{"formula": "LaF3", "sg": "P63/mmc", "case": "+2% uniaxial strain along [0001]", "xc": "vdW-DF3-opt2", "computed lowest direct band-gap energy E_dir [eV]": 6.209, "observed": "unstrained LaF3 (P-3c1): band gap 9.7 eV"}
{"formula": "C18Cl12", "sg": "C2/c", "xc": "rVV10", "computed lowest direct band-gap energy E_dir [eV]": 1.861}
{"formula": "PbMgSSe", "sg": "R3m", "xc": "revTPSS", "computed lowest direct band-gap energy E_dir [eV]": 1.017}
{"formula": "chalcopyrite CuInS2", "sg": "I-42d", "xc": "HSE03", "computed lowest direct band-gap energy E_dir [eV]": 1.095, "observed": "band gap 1.53 eV (chalcopyrite, 300 K)"}
{"formula": "NaScTi2O6", "sg": "R3", "xc": "DD-r²SCANH", "computed lowest direct band-gap energy E_dir [eV]": 5.268}
{"formula": "Mg3Zn3S5Se", "sg": "P1", "xc": "hybrid DFT (HSE06)", "computed lowest direct band-gap energy E_dir [eV]": 3.761}
{"formula": "Li7TaO6", "sg": "R3", "case": "+0.5% biaxial strain in the (10-10) plane", "xc": "GW (G0W0@r²SCAN)", "computed lowest direct band-gap energy E_dir [eV]": 7.277}
{"formula": "ZnSnAsP", "sg": "I212121", "case": "+3.6% uniaxial strain along [100]", "xc": "DFT (LDA)", "remark": "doubtful: the gap is so narrow that the bands may be crossed or inverted", "computed lowest direct band-gap energy E_dir [eV]": 0.056}